PBEsol on rescaled r²SCAN geometries gives decohesion between adjacent (100) planes in AlRu (Pm-3m, no. 221) (cut between atomic planes 1.49 Å apart, with Ru outermost on one side and Al on the other, reconstructed in a cell of 4.22 × 4.22 Å) (remark: not checked against measurements; may be of another magnetic state) a relaxed work of separation (both faces together, for the lowest structure found in r2SCAN) of 5.88 J/m².

r2SCAN predicts that decohesion between adjacent (11-20) planes in NTa (P-6m2, no. 187) (WC-type phase, step-like cut, periodic cell of 2.88 × 10.17 Å²) (remark: not checked against measurements; r2SCAN probably overstates the clean faces' magnetism) has a relaxed work of separation (both faces together, for the lowest structure found in r2SCAN) of 6.49 J/m².

r²SCAN+rVV10 on r²SCAN geometries gives (111) cleavage with H occupying interstitial sites on the fracture plane in Cu (Fm-3m, no. 225) (6.03 H atoms/nm² (1 per 3 primitive surface cells), charge-neutral supercell, cleaved between atomic layers 2.06 Å apart) (remark: not checked against measurements) a relaxed work of separation (both faces together) of 3.00 J/m².

RPBE on rescaled r²SCAN geometries predicts that brittle cleavage along a (111) sheet of Hf solutes occupying Al lattice sites in Al (Fm-3m, no. 225) (3.63 Hf atoms/nm² (1 per 4 primitive surface cells), charge-neutral supercell, cleaved between atomic layers 2.30 Å apart) (remark: not checked against measurements) has a relaxed work of separation (both faces together) of 1.694 J/m².

RPBE on rescaled r²SCAN geometries predicts that decohesion between adjacent (211) planes in NTi (Fm-3m, no. 225) (interlayer spacing 0.86 Å at the cut, mixed Ti/N termination on both faces) (remark: not checked against measurements) has a relaxed work of separation (both faces together, in the 1×1 cell) of 4.88 J/m², a rigid work of separation (both faces together, unrelaxed) of 6.79 J/m² and a peak traction (in rigid separation, estimated at r2SCAN's peak opening) of 46.5 GPa.

r2SCAN gives brittle cleavage along a (0001) sheet of Li solutes occupying Ru lattice sites in Ru (P6₃/mmc, no. 194) (3.95 Li atoms/nm² (1 per 4 primitive surface cells), charge-neutral supercell, cleaved between atomic layers 2.13 Å apart) (remark: not checked against measurements) a relaxed work of separation (both faces together) of 4.91 J/m².

RPBE on rescaled r²SCAN geometries gives cleavage on the (311) plane of CoSi2 (Fm-3m) (fluorite-type structure, cut between atomic planes 0.40 Å apart, with Co outermost on one side and Si on the other) (remark: not checked against measurements; may be of another magnetic state) a relaxed work of separation (both faces together, in the 1×1 cell) of 3.54 J/m², a rigid work of separation (both faces together, unrelaxed) of 3.90 J/m² and a peak traction (in rigid separation, estimated at r2SCAN's peak opening) of 26.2 GPa.

r2SCAN gives decohesion between adjacent (0001) planes in MoP (P-6m2, no. 187) (WC-type phase, step-like cut, periodic cell of 3.24 × 5.60 Å²) (remark: not checked against measurements) a relaxed work of separation (both faces together, for the lowest structure found in r2SCAN) of 5.10 J/m².

r²SCAN+rVV10 on r²SCAN geometries gives brittle cleavage along a (111) sheet of Cu solutes occupying Pt lattice sites in Pt (Fm-3m, no. 225) (3.72 Cu atoms/nm² (1 per 4 primitive surface cells), charge-neutral supercell, cleaved between atomic layers 2.27 Å apart) (remark: not checked against measurements) a relaxed work of separation (both faces together) of 4.44 J/m².

PBEsol gives brittle cleavage along a (0001) sheet of Ni solutes occupying Co lattice sites in Co (P6₃/mmc, no. 194) (4.78 Ni atoms/nm² (1 per 4 primitive surface cells), charge-neutral supercell, cleaved between atomic layers 1.98 Å apart) (remark: not checked against measurements) a relaxed work of separation (both faces together) of 5.01 J/m².

r2SCAN gives cleavage on the (0001) plane of ZrB2 (P6/mmm) (AlB2-type structure, cut between atomic planes 1.78 Å apart, with Zr outermost on one side and B on the other) (remark: not checked against measurements; r2SCAN probably overstates the clean faces' magnetism) a relaxed work of separation (both faces together, in the 1×1 cell) of 8.01 J/m², a rigid work of separation (both faces together, unrelaxed) of 8.25 J/m², a peak traction (in rigid separation) of 48.3 GPa, an opening at the peak traction of 0.69 Å and a rigid work of separation per broken bond of 0.75 eV.

HSE06 on r²SCAN geometries gives decohesion between adjacent (100) planes in F₂Mg (P4₂/mnm, no. 136) (rutile structure, cleaved between atomic layers 0.49 Å apart, both surfaces F-terminated) (remark: not checked against measurements) a relaxed work of separation (both faces together, in the 1×1 cell) of 1.466 J/m².

r²SCAN+rVV10 on r²SCAN geometries predicts that decohesion between adjacent (10-10) planes in Zn (P6₃/mmc, no. 194) (cut across the 1.51 Å interlayer gap) (remark: not checked against measurements; may depend on the slab's thickness) has a relaxed work of separation (both faces together, in the 1×1 cell) of 2.18 J/m².

r²SCAN+rVV10 on r²SCAN geometries gives decohesion between adjacent (11-20) planes in Be (P6₃/mmc, no. 194) (stepped fracture surface, lateral cell size 3.57 Å by 7.84 Å) (remark: not checked against measurements) a relaxed work of separation (both faces together, for the lowest structure found in r2SCAN) of 4.74 J/m².

PBEsol on rescaled r²SCAN geometries gives decohesion between adjacent (100) planes in Nb (Im-3m, no. 229) (cut across the 1.65 Å interlayer gap) (remark: not checked against measurements) a relaxed work of separation (both faces together, in the 1×1 cell) of 5.24 J/m², a rigid work of separation (both faces together, unrelaxed) of 5.66 J/m² and a peak traction (in rigid separation, estimated at r2SCAN's peak opening) of 30.3 GPa.

r2SCAN predicts that decohesion between adjacent (100) planes in Si₂W (I4/mmm, no. 139) (C11b structure, stepped cleavage, 3.21 × 15.60 Å cell) (remark: not checked against measurements) has a relaxed work of separation (both faces together, for the lowest structure found in r2SCAN) of 5.34 J/m².

r2SCAN gives decohesion between adjacent (110) planes in MgO (Fm-3m, no. 225) (interlayer spacing 1.48 Å at the cut, mixed Mg/O termination on both faces) (remark: not checked against measurements) a relaxed work of separation (both faces together, in the 1×1 cell) of 5.03 J/m², a rigid work of separation (both faces together, unrelaxed) of 5.39 J/m², a peak traction (in rigid separation) of 36.3 GPa, an opening at the peak traction of 0.56 Å and a rigid work of separation per broken bond of 1.05 eV.

r2SCAN predicts that decohesion between adjacent (110) planes in Al₃Ta (I4/mmm, no. 139) (D022 structure, cut between atomic planes 1.36 Å apart, with Al outermost on one side and Ta and Al on the other) (remark: not checked against measurements) has a relaxed work of separation (both faces together, in the 1×1 cell) of 3.48 J/m², a rigid work of separation (both faces together, unrelaxed) of 4.56 J/m², a peak traction (in rigid separation) of 32.5 GPa, an opening at the peak traction of 0.6 Å and a rigid work of separation per broken bond of 0.55 eV.

r²SCAN+rVV10 on r²SCAN geometries gives decohesion between adjacent (211) planes in AlNi (Pm-3m, no. 221) (stepped fracture surface, lateral cell size 4.95 Å by 8.09 Å) (remark: not checked against measurements) a relaxed work of separation (both faces together, for the lowest structure found in r2SCAN) of 4.66 J/m².

r²SCAN+rVV10 on r²SCAN geometries gives decohesion between adjacent (111) planes in CTa (Fm-3m, no. 225) (interlayer spacing 1.29 Å at the cut, C termination on one face and Ta on the other) (remark: not checked against measurements) a relaxed work of separation (both faces together, in the 1×1 cell) of 9.29 J/m², a rigid work of separation (both faces together, unrelaxed) of 10.87 J/m² and a peak traction (in rigid separation, estimated at r2SCAN's peak opening) of 72.0 GPa.

r²SCAN+rVV10 on r²SCAN geometries gives decohesion between adjacent (100) planes in Mo (Im-3m, no. 229) (bulk interplanar distance at the cut d = 1.58 Å, reconstructed, in-plane cell lengths 4.46 and 4.46 Å) (remark: not checked against measurements; r2SCAN probably overstates the clean faces' magnetism) a relaxed work of separation (both faces together, for the lowest structure found in r2SCAN) of 7.51 J/m².

r2SCAN predicts that cleavage on the (100) plane of PbTe (Fm-3m) (cut between atomic planes 3.27 Å apart, with Pb and Te outermost on both sides) (remark: not checked against measurements) has a relaxed work of separation (both faces together, in the 1×1 cell) of 0.443 J/m², a rigid work of separation (both faces together, unrelaxed) of 0.546 J/m², a peak traction (in rigid separation) of 3.93 GPa, an opening at the peak traction of 0.45 Å and a rigid work of separation per broken bond of 0.36 eV.

HSE06 on r²SCAN geometries gives decohesion between adjacent (111) planes in SZn (F-43m, no. 216) (stepped fracture surface, in-plane cell vectors of 7.63 and 7.63 Å at 60° to each other) (remark: not checked against measurements; may depend on the slab's thickness) a relaxed work of separation (both faces together, for the lowest structure found in r2SCAN) of 1.411 J/m².

r²SCAN+rVV10 on r²SCAN geometries predicts that decohesion between adjacent (110) planes in C (Fd-3m, no. 227) (stepped fracture surface, lateral cell size 2.52 Å by 7.12 Å) (remark: not checked against measurements) has a relaxed work of separation (both faces together, for the lowest structure found in r2SCAN) of 10.57 J/m².

r²SCAN+rVV10 on r²SCAN geometries predicts that decohesion between adjacent (311) planes in Si (Fd-3m, no. 227) (cut across the 0.41 Å interlayer gap) (remark: not checked against measurements) has a relaxed work of separation (both faces together, in the 1×1 cell) of 3.82 J/m², a rigid work of separation (both faces together, unrelaxed) of 4.83 J/m² and a peak traction (in rigid separation, estimated at r2SCAN's peak opening) of 29.7 GPa.

RPBE on rescaled r²SCAN geometries gives decohesion between adjacent (010) planes in HfSi₂ (Cmcm, no. 63) (C49 structure, axes c < a < b, cut between atomic planes 1.55 Å apart, with Si outermost on both sides) (remark: not checked against measurements) a relaxed work of separation (both faces together, in the 1×1 cell) of 3.14 J/m², a rigid work of separation (both faces together, unrelaxed) of 3.26 J/m² and a peak traction (in rigid separation, estimated at r2SCAN's peak opening) of 25.7 GPa.

r2SCAN gives cleavage on the (310) plane of Ir (Fm-3m) (cut between atomic planes 0.61 Å apart) (remark: not checked against measurements) a relaxed work of separation (both faces together, in the 1×1 cell) of 6.68 J/m², a rigid work of separation (both faces together, unrelaxed) of 7.12 J/m², a peak traction (in rigid separation) of 43.5 GPa, an opening at the peak traction of 0.51 Å and a rigid work of separation per broken bond of 0.74 eV.

r2SCAN predicts that cleavage on the (111) plane of MoSi2 (I4/mmm) (C11b structure, cut between atomic planes 0.37 Å apart, with Si outermost on both sides) (remark: not checked against measurements) has a relaxed work of separation (both faces together, in the 1×1 cell) of 4.95 J/m², a rigid work of separation (both faces together, unrelaxed) of 5.31 J/m², a peak traction (in rigid separation) of 38.3 GPa, an opening at the peak traction of 0.6 Å and a rigid work of separation per broken bond of 0.76 eV.

RPBE on rescaled r²SCAN geometries predicts that (111) cleavage with H occupying interstitial sites on the fracture plane in Rh (Fm-3m, no. 225) (4.0 H atoms/nm² (1 per 4 primitive surface cells), charge-neutral supercell, cleaved between atomic layers 2.19 Å apart) (remark: not checked against measurements; may be of another magnetic state) has a relaxed work of separation (both faces together) of 3.19 J/m².

PBEsol gives the C54 TiSi2(001) / about 10 Å of melt-quenched TiN / C54 TiSi2(001) junction (the lowest in energy of 3 small samples, listed from the bottom up, close-packed rows parallel, with a the shortest axis and c the longest) (remark: the same calculation in r2SCAN missed its lab check; a learned potential made the glass; the parted faces rebuild) a relaxed work of separation (at the weakest rigid cut) of 2.33 J/m².

PBEsol on rescaled r²SCAN geometries gives decohesion between adjacent (110) planes in O₂Ti (P4₂/mnm, no. 136) (rutile structure, cleaved between atomic layers 0.71 Å apart, both surfaces O-terminated) (remark: not checked against measurements; may depend on the slab's thickness) a relaxed work of separation (both faces together, in the 1×1 cell) of 1.389 J/m².